Simulation summary

We ran PBEsol on rhombohedral NaC6 in R-3m, rhombohedral and found that its ωln is 61.0 meV, its intrinsic London penetration depth is 49 nm, its ξ0 (clean limit) is 23 nm, its superconducting gap variation over the Fermi surface is 73 % and its λ⟨ω²⟩ is 7522 meV².